Calculated properties

At the optB88-vdW//rev-vdW-DF2 level, the reaction Rh(C2H4)2(acac)* → Rh(CH3C(O)CHC(CH2)O)(C2H4)2* + H* on Rh(211) precovered with 7.3 CO per nm² (1.78 nm² cell, acac: acetylacetonate) (remark: the same calculation in rev-vdW-DF2 missed its lab check on clean surfaces' barriers; it binds differently on the clean surface) shows a transition-state destabilization relative to the clean surface, both energies referenced to the gas (positive = less stable) of 1.31 eV.